Calculated properties

(1 1 0) monoclinic Fe5 O8 surface [C2/m], 4.8 Å thin film; HISS (remark: doubtful: this k-mesh is coarse for a metal); EA: 5.15 eV
(0 1 0) monoclinic Bi2 I1 In1 S4 surface [C2/m], 9.8 Å thin film; HSE06 hybrid DFT; EA: 3.89 eV
(1 1 0) orthorhombic In1 La1 O1 Se2 surface [Aem2], 7.9 Å thin film; HISS; EA: 3.59 eV
(1 0 0) tetragonal Cl4 Cs1 H2 Rb1 surface [I422], 10.7 Å thin film; HISS+SOC; EA: 1.24 eV
Li6S2Se [I4/mmm], (101) surface, 4.0 Å film; vdW-DF; EA: 1.37 eV
(1 0 0) tetragonal Ba2 Bi1 Ca2 S1 Sb1 surface [I4mm], 10.4 Å thin film; r2SCAN meta-GGA; EA: 1.70 eV
(1 0 0) orthorhombic Li1 Na1 Te1 surface [Pnma], 11.4 Å thin film; vdW-DF2; EA: 3.85 eV
(11-20) trigonal Ba1 Ga1 Ir1 O6 surface [P312], 7.8 Å thin film; DFT-LDA; EA: 5.77 eV
(0 1 0) monoclinic Ba1 C1 F1 surface [C2/m], 10.8 Å thin film; r2SCAN meta-GGA (remark: doubtful: the cell isn't fully relaxed); EA: 0.87 eV
(0 1 0) monoclinic Al1 La1 O3 surface [C2/c], 9.8 Å thin film; revTPSS; EA: 2.17 eV
(10-10) rhombohedral Pb2 Se1 Sn2 Te3 surface [R-3m], 6.4 Å thin film; HSE12; EA: 4.18 eV
(0 1 0) monoclinic Hg1 S1 Se2 Zn2 surface [Cm], 8.0 Å thin film; r2SCAN meta-GGA; EA: 4.14 eV
Cu2GeS3 [Imm2], (100) surface, 9.4 Å film; r2SCAN meta-GGA; EA: 4.89 eV
SnGe3 [Cmcm], (001) surface, 4.2 Å film, hydrogen-capped; HISS (remark: doubtful: this k-mesh is coarse for a metal); EA: 2.86 eV
Rb2CaBr4 [C2/m], (010) surface, 10.8 Å film; r²SCAN+rVV10+SOC; EA: 1.99 eV
I4 Ti1 Zr1, neutral Ti-on-Zr antisite defect in a sheet, 36 atoms per supercell; HISS (remark: doubtful); EA: 4.09 eV
In1 Sb5 Se4 Te5, freestanding sheet; GGA-PBEsol (remark: doubtful); EA: 4.42 eV
(11-20) trigonal La2 Lu1 O6 Sc1 surface [P3m1], 3.7 Å thin film; HSE06 hybrid DFT; EA: 1.00 eV
Cu2CdSiS3Se [Cm], (010) surface, 3.9 Å film; r²SCAN+D3(BJ)-ATM; EA: 3.92 eV
(1 0 0) tetragonal Ca1 S5 Sr4 surface [I4/mmm], 8.4 Å thin film; mBEEF; EA: 1.89 eV
(0 1 0) orthorhombic Ga1 In1 N5 Sc3 surface [Imm2], 4.5 Å thin film; GGA-PBEsol; EA: 2.97 eV
monoclinic Pt1 S3 Se7 Sn4 [Cm], freestanding sheet, N = 2 layers; HISS (remark: doubtful); EA: 5.16 eV
Cs2BaCd2O4 [C2/m], (010) surface, 5.9 Å film; HSE06 hybrid DFT; EA: 1.47 eV
(11-20) trigonal Bi1 Br6 Cd1 Cs1 surface [P312], 3.6 Å thin film; GGA-PBEsol; EA: 3.84 eV